Calculated properties

PET-OMat-S (machine-learned potential) predicts that Ag6P2Te7S in Pm has a formation energy of -0.02 eV/atom.